Simulation summary

Compound  Symmetry  Case  Theory  Shear modulus G [GPa]  Young's modulus E [GPa]
LuSbTe  P4/nmm  no spin  r²SCAN  35  89
Ni2TaGa  Fm-3m  -  r²SCAN  51  142
NaTl2InF6  Fm-3m  -  r²SCAN  23  59
CeOF2  Pna2_1  -  r²SCAN  39  103
MgTiRh6B  F-43m  -  r²SCAN  106  276
HfCo2B2  Fddd  -  r²SCAN  90  238
U2Co2Sn  P4/mbm  no spin  r²SCAN  36  99
Cs2NiO2  I4/mmm  -  r2SCAN+rVV10  11  29